Computed values

Calculations on NiPdZn2As2 in P-4m2 (-0.75% uniaxial strain along [100]) with PET-OMat-S (machine-learned potential) yield an energy relative to the unstrained cell of 0.200 meV/atom and a uniaxial stress, positive in tension of -0.505 GPa.
With LDA, we obtain for CuSrCl4 in I4/mcm (remark: not the ground state; doubtful) a formation energy of -1.85 eV per atom.
With r2SCAN+rVV10, we obtain for Ti4CuAl3 in P4/mmm (remark: doubtful: it includes the strain energy of another functional's geometry) a formation energy of -0.36 eV per atom.
With MACE-MPA-0 (machine-learned potential), we obtain for CdZn5S4Te2 in Cm a volume of 23.9 Å³ per atom.
Calculations on GaNi2Pd in P4/mmm with TM yield a density of states within about 0.2 eV of the Fermi level of 0.709 states/eV per atom, a mean Fermi velocity of 2.922 10⁵ m/s, a spin polarisation near the Fermi level of -59.05 % and a largest spin moment on one atom of 0.404 μB.
Calculations on ilmenite LN with GGA-PBEsol yield a static dielectric constant of 22.2. As measured, LiNbO3 (R3c) has a static permittivity of 28 (single crystal, 298 K, component along modulating field).
Calculations on Al2CS in I-42d with r²SCAN (remark: without LO-TO splitting) yield a highest zone-center phonon of 772 cm⁻¹.
Calculations on NiGe2 in I4/mcm with GGA-PBEsol yield a density of states within about 0.2 eV of the Fermi level of 0.466 states/eV per atom, a Drude plasma energy (mean over directions) of 5.827 eV, a Drude plasma energy (in the basal plane) of 6.008 eV, a Drude plasma energy (along c) of 5.445 eV, a resistivity times mean free path, ρλ (mean over directions) of 9.656 10⁻¹⁶ Ω m² and a resistivity times mean free path, ρλ (in the basal plane) of 9.101 10⁻¹⁶ Ω m².